DFT results

- Na2LiRhH6 (Fm-3m), neutral V_{Na} defect, 40-site supercell: PBEsol net magnetic moment of the simulation cell (spin only) 0.999 μB, maximum atom-resolved spin moment 0.135 μB
- AgNiO2 (silver nickel oxide), (001)-oriented slab, ~7 Å thick, indexed on the ordered crystal's axes, outermost Ag replaced by Au: r2SCAN magnetic moment 0.28 μ_B/atom